Calculated properties

slab model of the monoclinic ZrO$_{2}$ ($\bar{1}$11) surface (P21/c, free-standing, 5 cation layers), H$_{2}$O adsorbed on both faces, 3 per 44 Å² on each
functional: PBEsol on r2SCAN+rVV10 geometries
remark: not checked against measurements; sensitive to the arrangement of H
magnitude of the vacuum potential step across the slab: 0.00 eV

transition state for diffusion of N into the stepped Ir(211) surface, θ_N = 1.4 atoms/nm², between the lowest surface minimum and the lowest subsurface minimum at depth ≤ 2.15 Å
functional: rev-vdW-DF2
maximum host-atom displacement Δr$_{max}$: 0.92 Å
host-lattice strain energy: 1.82 eV

gas-phase dissociative electron attachment e⁻ + MoO2(OiPr) → MoO(OiPr)⁻ + O
functional: r2SCAN-D4//ωB97X-D3(BJ)
remark: not checked against measurements
0 K thermochemical limit for the reaction: 5.85 eV

gas-phase dissociative ionization e⁻ + AlMe3(SMe2) → AlMe2(SMe2)⁺ + CH3 + 2 e⁻
functional: r2SCAN-D4//ωB97X-D3(BJ)
remark: not checked against measurements
0 K thermochemical limit for the reaction: 8.30 eV

Cu(111) without adsorbates, one impact of a neutral 25 eV Ar atom, incident perpendicular to a 0 K slab, targeted 0.1 Å from the uppermost Cu atom, undeflected path passing 0.10 Å from a top Cu atom and 1.36 Å from one 2.1 Å below the top, depths positive below and negative above the uppermost host atom
functional: r2SCAN molecular dynamics
remark: one trajectory, not a mean
slab KE at t = 46.7 fs: 11.08 eV
slab KE at t = 62.3 fs: 14.36 eV
slab KE at t = 78.6 fs: 10.13 eV
slab KE at t = 94.9 fs: 10.54 eV
slab KE at t = 135.6 fs: 5.82 eV
slab KE at t = 176.7 fs: 5.32 eV

amorphous In-Ga-Zn oxide (In:Ga:Zn = 5:1:6), 36 Zn atoms, defect-free, quenched sample 2
functional: HSE06 on r2SCAN geometries
remark: such values missed their lab check; a learned potential made the glass
average magnitude of the ⁶⁷Zn quadrupole coupling constant C_Q over all Zn atoms: 21.1 MHz
mean absolute ⁶⁷Zn quadrupolar coupling constant C_Q over the 29 sites coordinated by 4 O atoms: 22.0 MHz
mean absolute ⁶⁷Zn quadrupolar coupling constant C_Q over the 7 sites coordinated by 5 O atoms: 17.4 MHz

unsaturated bond on a Si atom bonded to three N atoms, close to the interface of Si$_{3}$N$_{4}$ on the polar faces of Al$_{0.25}$Ga$_{0.75}$N, 1.0 Å into the amorphous Si3N4 from interface 2, the N face, (000-1), of Al0.25Ga0.75N against Si3N4, total charge 0, reaction: Si• + H2O → Si-OH + H
functional: LC-ωPBE
remark: one path at one site in one model; the released atom ends up bonded, not free; not checked against measurements
initial-state energy, E$_{IS}$, with the lone neutral dangling bond and H$_{2}$O in the gas phase as the energy zero: -0.07 eV
energy of the transition state with respect to the neutral dangling bond plus free H$_{2}$O: 1.24 eV
energy change from the isolated neutral dangling bond and gaseous H$_{2}$O to the final state: 0.36 eV

SiHCH$_{2}$CHCH$_{2}$* on Ni/Si-terminated NiSi(111)
functional: rev-vdW-DF2
remark: the surface itself rearranges
shortest adsorbate-to-substrate C–Si bond distance: 1.92 Å
shortest Si(adsorbate)–Si(surface) bond length: 2.39 Å
shortest adsorbate-to-substrate Si–Ni bond distance: 2.41 Å
maximum C-C bond length within the adsorbate: 1.54 Å
internal C-Si bond length of the adsorbate: 1.92 Å
internal Si-H bond length of the adsorbate: 1.51 Å

HfCl$_{4}$ on Ta-ended bare θ-TaN(0001), molecular adsorbate, areal density 1.12 nm⁻²
functional: rev-vdW-DF2
remark: partly dissociated, with a bond stretched by over 18%; the surface is metastable, as it has a lower form; at best metastable, as a reacted form is lower in r2SCAN+rVV10
shortest Hf(adsorbate)-Ta(surface) bond length: 2.84 Å

β-Si$_{3}$N$_{4}$(0001) with 6.0 × 10¹⁴ cm⁻² OH and 6.0 × 10¹⁴ cm⁻² NH, reaction O-H* + Mo(C6H6)2 → O-Mo(C6H6)(C6H6·H)*, supercell area 1.50 nm², p$_{gas}$ = 10 Pa
functional: transition-state theory on ωB97M-V//r2SCAN+rVV10
remark: r2SCAN+rVV10 missed its lab check on sticking probabilities; a lower path may exist; a structure isn't fully relaxed; the product can fall back, so it assumes a further step that takes 1 s; the slab has a lower form
base-10 logarithm of the per-site net rate in s⁻¹ at 150 °C, assuming no competing reactions: -12.3
base-10 logarithm of the per-site net rate in s⁻¹ at 250 °C, assuming no competing reactions: -12.1
base-10 logarithm of the per-site net rate in s⁻¹ at 350 °C, assuming no competing reactions: -12.4
base-10 logarithm of the per-site net rate in s⁻¹ at 450 °C, assuming no competing reactions: -12.5

a shorted capacitor of wurtzite Al0.67Sc0.33N (0001) between Al(111) electrodes, 8 cation planes thick, ordered alloy with zigzag chains of the rarer cation, fcc Al strained to fit the film, abrupt single-domain model, with 1/3 F added for each outermost cation at its top interface, polarized away from the top interface
functional: LDA on r2SCAN+rVV10 geometries
remark: not checked against measurements; an electrode reconstructed; an electrode reconstructed in the reference capacitor; includes any change in the interface's reconstruction
energy change from the stoichiometric interface (relative to F2 at 0 K, uncorrected): -3.93 eV per F added

OH-terminated α-cristobalite SiO$_{2}$(101) bearing 4.9 single Si–OH groups per square nanometer, F atom (bonded to Nb) of intact adsorbed NbF5, surface concentration Γ = 0.61 nm⁻²
functional: PBEsol ΔSCF on r2SCAN+rVV10 geometries
remark: its lab check passed, but had no case like this
BE(F 1s) relative to E$_{vac}$ of the surface prior to adsorption (single-line experimental calibration): 692.15 eV

beta-Ga2O3 (C2/m), vacancy of Ga, charge -1, spin 1, on the Ga site with 4 O at a mean 1.84 Å, about C2h symmetry, nucleus: Ga with 4 O at 1.82 to 1.86 Å, 4.28 Å from the atom with the most spin, mean of 2 alike
functional: DD-PBE0 on HSE06 geometries
⁶⁹Ga quadrupole coupling constant: 15.8 MHz
N↑ − N↓ in the atom's Voronoi cell: 0.000 electrons

aluminum (Fm$\bar{3}$m), pair of nitrogen and oxygen interstitials, supercell of 108 sites, d(N–O) = 2.44 Å, 2 host neighbors in common, CN(N–Al) = 4, CN(O–Al) = 4
functional: RPBE on rescaled r2SCAN geometries
remark: not checked against measurements; takes r2SCAN's k-mesh correction, which is too large for this functional; the interaction reaches far, so further shells and periodic images may matter
pair binding energy (positive when binding is favorable): -0.097 eV

zinc-blende GeSi (F-43m), Br on Ge's site, in the growth that favours it most, with chemical potentials relative to the elements of -1.15 eV for Br and 0 eV for Ge
functional: r2SCAN with HSE06 band edges
remark: not checked against measurements
formation energy at the VBM for charge state +2: 3.79 eV
formation energy at the VBM for charge state -3: 8.49 eV

bare Si(100), with buckled dimers (p(2×2)) versus amorphous Si3N4 with 4.3 NH2 and 4.3 NH per nm², initial uptake of SiCl4 with no inhibitor, precursor at 10 Pa
functional: transition-state theory on rev-vdW-DF2//r2SCAN+rVV10 (no better than guessing on published processes)
remark: this method missed its lab check on sticking probabilities; first steps on ideal surfaces, not a film's selectivity; one patch of a glass that a learned potential made; the limits are for a further step that takes 1 s or no time; the slab has a lower form; this approach missed its lab check on selectivity; uptake on bare Si may be too low
lower bound for the base-10 logarithm of the ratio of uptake rates on clean, unterminated Si versus Si$_{3}$N$_{4}$ at 600 °C: -1.9
upper bound on log10 of the ratio of the uptake rate on bare Si to that on Si$_{3}$N$_{4}$ at 600 °C: -0.5

InGaZnO$_{4}$ (amorphous), O atom (bonded to 1 In, 2 Ga and 1 Zn; 3.55 Å from the defect) at an O vacancy (charge 0; the missing O was bonded to 2 In, 1 Ga and 1 Zn; nearest metals In at 1.9 Å, Zn at 2.0 Å, Ga at 2.0 Å, In at 2.1 Å and Zn at 3.3 Å)
functional: HSE06 on r2SCAN geometries
remark: such values missed their lab check; a learned potential made the glass
NQCC C_Q for ¹⁷O: -2.53 MHz

O vacancy near the SiO$_{2}$/Si$_{0.75}$Ge$_{0.25}$(001) interface, with Si$_{0.75}$Ge$_{0.25}$ strained to Si, 2.7 Å from interface 1 in a-SiO$_{2}$, coordinated by 2 Si
functional: HISS
remark: one site in one model; one charge is only metastable; the same calculation in HSE06 missed its lab check
energy of the +1/0 transition level relative to the valence-band edge of Si$_{0.75}$Ge$_{0.25}$: -2.96 eV

amorphous In-Ga oxide (In:Ga = 1:2), Ga atom (bonded to 5 O; 3.70 Å from the defect) at an O vacancy holding one H (charge +1; as H on metal; the missing O was bonded to 2 In and 1 Ga; nearest metals Ga at 1.9 Å, In at 2.2 Å, In at 2.4 Å, Ga at 3.0 Å and Ga at 3.4 Å)
functional: LAK on r2SCAN geometries
remark: such values missed their lab check; a learned potential made the glass
⁷¹Ga quadrupolar coupling constant C_Q: 26.0 MHz

a-GaZnO (Ga:Zn = 5:1), O atom (neighbours Ga at 1.84 Å (which has 3 O), Ga at 1.86 Å (4 O), Zn at 1.87 Å (4 O); 2.96 Å from the defect) at an O vacancy (charge 0; the missing O was bonded to 3 Ga; nearest metals Ga at 1.5 Å, Ga at 1.6 Å, Ga at 2.2 Å, Ga at 3.4 Å and Ga at 3.7 Å)
functional: HSE06 ΔSCF on r2SCAN geometries
remark: not checked against measurements; a learned potential made the glass
XPS chemical shift ΔE$_{b}$ of the O 1s level relative to its mean in the defect-free film: -0.06 eV

aqueous conversion of [Zr(C6H5O7)(OH)(H2O)4] (square antiprismatic, singlet, ligand bound by 1 alcohol O and 2 carboxyl O, protonated at carboxyl O) to [Zr(C6H5O7)(OH)(H2O)3] (capped octahedral, singlet, ligand bound by 1 alcohol O and 2 carboxyl O, protonated at carboxyl O), balanced by liquid water; ligand, in any protonation state: citrate
functional: LC-ωPBE-D3(BJ)/SMD//B3LYP-D4 with no outer waters
remark: not checked against measurements
ΔG°(25 °C): -12.5 kJ mol⁻¹

perovskite SrTiO$_{3}$ with 1 Zn_Ti and 2 Nb_Ti substitutions in 4 formula units, most stable of the configurations tested, unstressed, P1 space group
functional: DD-PBE0 on r2SCAN+rVV10 geometries
remark: not checked against measurements
computed band-gap energy: 3.30 eV

a CuInP2S6-type monolayer of CuInP2S6, at +4% biaxial strain, in a form with the mobile ion in the middle plane, moved towards the phosphorus, on the polar form's lattice
functional: DFT-r2SCAN
remark: not checked against measurements
energy relative to the polar phase: 335.88 meV per 10-atom cell

Si(111), with one H on each top Si atom, etch step (*Si)GeHCl2 + HF(g) → *SiH + GeHCl2F(g) (HF breaking the last Ge-Si back bond), 1.15 nm² cell
functional: RPBE//r2SCAN+rVV10
remark: not checked against measurements
energy change on adsorption of the intact reactant (negative if bound): -0.08 eV
overall reaction energy (isolated reactants to isolated products): -0.37 eV
reaction energy from separated reactants to adsorbed products: -0.22 eV
desorption energy of the gas-phase product: -0.16 eV

amorphous Ga-Zn oxide (Ga:Zn = 1:5), Zn atom (bonded to 4 O; 3.03 Å from the defect) (the lower in coupling of 2 such) at an O vacancy holding two H (charge 0; as two H on metals; the missing O was bonded to 2 Ga and 1 Zn; nearest metals Ga at 1.7 Å, Zn at 1.9 Å, Ga at 2.9 Å, Zn at 3.4 Å and Zn at 3.6 Å)
functional: HSE06 on r2SCAN geometries
remark: such values missed their lab check; a learned potential made the glass; includes a lasting rearrangement of the glass
C_Q (e²qQ/h) of ⁶⁷Zn: -22.4 MHz

α-titanium silicon carbide
functional: DFT-HSE06
remark: not checked against measurements
Fermi surface area (both spin channels included): 20.5 Å⁻²
average carrier speed at the Fermi level: 6.74 ×10⁵ m/s
electronic density of states at the Fermi energy, N(E$_{F}$): 0.302 states/(eV atom)

the gas-phase dissociative ionization e⁻ + CuClBr → CuCl⁺ + Br + 2 e⁻
functional: r2SCAN-D4//ωB97X-D3(BJ)
remark: not checked against measurements
0 K thermochemical limit for the reaction: 12.62 eV

the reaction N2H4* → 2 NH2* on Ru(0001)
functional: rev-vdW-DF2
r‡(N–N), breaking bond: 1.89 Å
ν$_{imag}$ of the transition state (magnitude, slab frozen): 391 cm^-1
net Bader charge of the adsorbate at the transition state: -0.11 e
zero-point vibrational energy correction to the forward reaction barrier: -0.10 eV

a bilayer of WSSe (S-W-Se from the bottom) in AbA CbC stacking, sites lettered from the bottom, anions in capitals
functional: optB86b-vdW
remark: not checked against measurements
E$_{v}$ vs. top-surface vacuum level: -4.569 eV
CBM vs. vacuum (top surface): -3.475 eV

isolated neutral Sc–Tl atom pair, lowest electronic state identified
functional: scalar-relativistic r2SCAN
gap from the lowest to the next electron configuration found with the atoms 2 Å apart: 0.04 eV
gap from the lowest to the next electron configuration found with the atoms 2.2 Å apart: 0.09 eV
gap from the lowest to the next electron configuration found with the atoms 2.4 Å apart: 0.21 eV
gap from the lowest to the next electron configuration found with the atoms 2.6 Å apart: 0.36 eV

the reaction MoH(Cp)* → Mo(Cp)* + H* on Mo(111)
functional: rev-vdW-DF2
remark: this method puts whole depositions too far uphill
reaction energy for separately adsorbed reactants and products: -0.13 eV

clean (100)-oriented TiN surface, reaction [C4H9O3P]H* + Mo(NtBu)2(NMe2)2 → [C4H9O3P]Mo(NtBu)2(NMe2)* + HNMe2 (Mo(NtBu)2(NMe2)2 = bis(tert-butylimido)bis(dimethylamido)molybdenum) at a full inhibitor layer of butylphosphonic acid (bound by BuPO3H2 → PC4H10O3* + ½ H2; 5.6 per nm²), less one molecule per cell,, supercell area 1.78 nm², p$_{gas}$ = 10 Pa
functional: transition-state theory on rev-vdW-DF2//r2SCAN+rVV10
remark: not checked against measurements; from a constrained structure, not a true saddle; the final products' energy is unknown; with estimated vibrations
base-10 logarithm of the per-site net rate in s⁻¹ at 150 °C, assuming no competing reactions: -57.1
base-10 logarithm of the per-site net rate in s⁻¹ at 250 °C, assuming no competing reactions: -47.6
base-10 logarithm of the per-site net rate in s⁻¹ at 350 °C, assuming no competing reactions: -41.1